First-principles data

r²SCAN+rVV10 predicts that RbSr₃Br₇ in C2/m, monoclinic has a mean atomic volume of 34.8 Å³/atom. r²SCAN gives Ca₂Rh₅SnB₂ in P4/mbm, tetragonal a mean atomic volume of 14.5 Å³/atom. r²SCAN predicts that NiPd3Cu6 in P21/m has a mean atomic volume of 12.4 Å³/atom. r²SCAN+U gives LaCrRuO6 in P-1 a mean atomic volume of 12.9 Å³/atom. r²SCAN predicts that La₅Ni₂Ga in I4/mcm, tetragonal has a mean atomic volume of 26.9 Å³/atom. r²SCAN gives Ca₅Ag₅Zn₂ in C2/m, monoclinic a mean atomic volume of 24.7 Å³/atom. r²SCAN predicts that La3Zn in P4/mmm has a mean atomic volume of 32.4 Å³/atom. r²SCAN+rVV10 predicts that Rb₂PbCdBr₆ in Fm3̄m, cubic has a mean atomic volume of 36.3 Å³/atom. r²SCAN gives Cr₃FePd₁₂ in P4/mmm, tetragonal a mean atomic volume of 14.7 Å³/atom. r²SCAN+rVV10 predicts that NaTl₃Be₂Cl₈ in P3̄m1, trigonal has a mean atomic volume of 24.9 Å³/atom. r²SCAN predicts that Ti4Fe in I4/m has a mean atomic volume of 15.5 Å³/atom. r²SCAN gives Ni₈Rh₂Ge in C2/m, monoclinic a mean atomic volume of 11.4 Å³/atom.